crystal & space group & system & method & remark & result \\
\hline
MgTe$_2$ (magnesium ditelluride) & Pnnm, orthorhombic & - & HSE06 hybrid DFT & - & lowest optical-branch frequency at the BZ center (negative for an imaginary mode) 39.95 cm-1 \\
Co$_2$PtNiAlSi & I2$_1$2$_1$2$_1$, orthorhombic & (100) plane strained biaxially by -0.5% & r2SCAN meta-GGA & - & density of electronic states g(E) within roughly 0.4 eV on either side of the Fermi level 0.829 states/eV per atom; energy difference ΔE with respect to the unstrained lattice 0.571 meV/atom; mean biaxial stress (tension positive) -1.407 GPa \\
AgTaCl6 & R-3 & - & GGA-PBEsol & - & average volume per atom 24.1 Å3/atom \\
CrB-type YGe & - & +3.6% [010]/[100] shear strain & r2SCAN+D3(BJ)+SOC & - & density of electronic states g(E) within roughly 0.2 eV on either side of the Fermi level 0.454 states/eV per atom; mean carrier speed at the Fermi energy 4.980 10⁵ m/s; energy difference ΔE with respect to the unstrained lattice 5.191 meV/atom; τ 2.048 GPa \\
Lu$_2$Sc$_2$S$_4$Br$_3$Cl & Fmm2, orthorhombic & - & PET-OMAD-S+D3(BJ) (machine-learned potential) & - & ΔE$_f$ -2.03 eV/atom \\
AlB$_4$N$_5$ & I-4m2, tetragonal & (001) biaxial strain, ε$_∥$ = -2.25%, ε$_⊥$ = 0 & GGA-PBEsol & - & energy difference ΔE with respect to the unstrained lattice 17.88 meV/atom; mean biaxial stress (tension positive) -19.97 GPa \\
PdAgO2 & Pmmm & +2% biaxial strain in the (001) plane, other dimensions held & HSE06 hybrid DFT & without LO-TO splitting & highest-frequency Γ mode without LO–TO splitting 543 cm-1 \\
ZrPt2Ag & P4/mmm & - & r2SCAN meta-GGA & - & theoretical density 14.20 g/cc; mean distance to the closest neighbouring atom 2.838 Å; lattice parameter a 3.469 Å; lattice parameter c 5.726 Å; average of the 10 shortest interatomic distances from the Zr site 2.848 Å \\